formula  space group  theory  remark  mixing enthalpy with respect to I4/mmm Ta$_3$Te$_2$ and I4/mmm Ta$_3$S$_2$ [meV/atom]
Ta$_3$TeS  Cmcm  rMS-RPBEl  doubtful: it includes the strain energy of another functional's geometry  -22.88